{"compound": "MgZrFe4", "space_group": "F-43m, no. 216", "method": "PBEsol", "bulk modulus [GPa]": 161}
{"compound": "PbSi4O9", "space_group": "C2, no. 5", "method": "r2SCAN+rVV10", "volume per atom [Å³/atom]": 11}
{"compound": "Mg3Zn2Te5", "space_group": "I-4m2, no. 119", "system": "uniaxial strain ∥ [001]: +0.75%", "method": "mBEEF", "calculated band gap [eV]": 2.3}
{"compound": "Mg2YSbO6", "space_group": "R-3, no. 148", "method": "r2SCAN+D3(BJ)", "electron band mass [mₑ]": 0.44}
{"compound": "CaMgSi2Al", "space_group": "I-4m2, no. 119", "method": "HSE06", "remark": "doubtful: it includes the strain energy of another functional's geometry", "E_form [eV/atom]": -0.3}
{"compound": "K2ScH5", "space_group": "P4/mmm, no. 123", "method": "SevenNet-0 (machine-learned potential)", "modulus of rigidity (Hill average) [GPa]": 8.42, "E_Hill [GPa]": 21.09, "elastic modulus C11 [GPa]": 26.05, "elastic modulus C12 [GPa]": 1.96, "elastic modulus C13 [GPa]": 4.95, "elastic modulus C33 [GPa]": 64.85}
{"compound": "Mg3IrAu2", "space_group": "P4/mmm, no. 123", "method": "MACE-MPA-0 (machine-learned potential)", "volume per atom [Å³/atom]": 17}
{"compound": "tetragonal strontium carbide", "space_group": "I4/mmm, no. 139", "system": "biaxially strained by +2.4% in the (110) plane, cell otherwise fixed", "method": "vdW-DF-cx", "calculated direct band gap [eV]": 2.327}